Simulation summary

bilayer of GaSe-type Ga2SSe (Se-Ga-Ga-S from the bottom) on ZrS2 in AbC CbbC stacking, sites lettered from the bottom, anions in capitals, strained to a common lattice | rev-vdW-DF2 (remark: not checked against measurements) | electrostatic potential step (vacuum above minus below): -46.5 mV
Cu (space group Fm-3m), solute Co on the (100) surface, unreconstructed, with the step along [011], on the vicinal (9 -1 1) surface with terraces 11.4 Å wide, one Co per 7.6 Å of step, with Co in place of a top-layer Cu atom in the terrace's middle | GGA-PBEsol (remark: converged only to about 0.04 eV) | change in the work function from the clean surface's: 0.05 eV